compound	symmetry	method	remark	result	experiment
B1 potassium iodide	-	PBE+D3	of the electrons alone, at long wavelengths	index of refraction 1.71; double refraction 0.000	refractive index 1.6581 (cubic, at 656 nm)
Mn3Al2Si3O12	Ia-3d	vdW-DF3-opt2	-	unit cell dimension a 11.646 Å	a = 11.57 Å (cubic)